DFT results

La4MgSi3O13 (P63) by r²SCAN → me* in the ab plane 1.1 m₀, effective mass of electrons along the crystallographic c axis 0.96 m₀